First-principles data

Task: estimate the PBEsol result for Zr₃Ti₃Ge₂Si (space group No. 189).
Answer: density of states within about 0.2 eV of the Fermi level 0.618 states/eV per atom, shear modulus (Hill average) 85.12 GPa, Young's modulus (Hill average) 212.9 GPa, elastic constant C11 257.9 GPa, elastic constant C12 74.91 GPa and elastic constant C13 106.0 GPa

Q: What does PBEsol give for TaPd (space group No. 129) (+1.5% biaxial strain in the (001) plane)?
A: The density of states within about 0.2 eV of the Fermi level is 0.563 states/eV per atom, the mean Fermi velocity is 4.353 10⁵ m/s, the energy relative to the unstrained cell is 7.308 meV/atom and the mean in-plane stress, positive in tension is 4.731 GPa.

Task: estimate the LDA result for NbCuZn2 (space group P4/mmm).
Answer: density of states within about 0.2 eV of the Fermi level 0.372 states/eV per atom and mean Fermi velocity 6.674 10⁵ m/s

Task: estimate the PBEsol result for ZrPdAl2 (space group Cmcm).
Answer: density of states within about 0.2 eV of the Fermi level 0.431 states/eV per atom, shear modulus (Hill average) 68.25 GPa, Young's modulus (Hill average) 175.5 GPa, Poisson's ratio (Hill average) 0.286, longitudinal speed of sound in a polycrystal 6.047 km/s and transverse speed of sound in a polycrystal 3.312 km/s